Calculated properties

At the r2SCAN level, a (100) slab of AlHg2AgSe4 (I-42m) (film 9.0 angstroms in thickness) shows a surface formation energy of 0.31 J/m2.
According to LDA, a neutral Fe interstitial in Y3Fe2Ge7 (P2/m) (24-atom cell, from the pure elements) (remark: doubtful: it includes the strain energy of another functional's geometry) has a defect formation energy of 1.53 eV.
According to r2SCAN, EuBrI (Pnma) has a maximum site-projected spin moment of 6.967 μB.
At the PBEsol level, Cd2HgZnS4 (I-42m) shows a Θ_D (elastic) of 226.6 K.
According to r2SCAN, Ge substituting for P (site 3 of 3) in InAl3P3As (Pmm2) (1 in 12) has a substitutional energy of 2.52 eV.
At the PET-MAD-S 1.6 (machine-learned potential) level, ScAsTe (P4/nmm) shows a formation enthalpy of -1.11 eV per atom.
According to HSE06, Sc substituting for Ti in half-Heusler RhTiSb (substitution level 1/8) (remark: doubtful) has a net spin magnetic moment per cell of 0.250 μB and a maximum site-projected spin moment of 0.036 μB.
According to r2SCAN+SOC, In substituting for Mg (site 1 of 3) in Ga6ZnMg5 (Immm) (substitution level 1/15) (remark: doubtful: it includes the strain energy of another functional's geometry) has a substitutional energy of 0.52 eV.